When substitutional Pd on the Zn site (Pd_Zn) in B4 ZnO (charge +1, spin 3/2, about C3v symmetry, nucleus: Zn with 4 O at 1.96 to 2.01 Å, 3.29 Å from the atom with the most spin, mean of 3 alike) is calculated with PBEsol on HSE06 geometries, the quadrupole coupling constant of ⁶⁷Zn is 9.19 MHz and the Voronoi spin population of the atom is 0.009 electrons.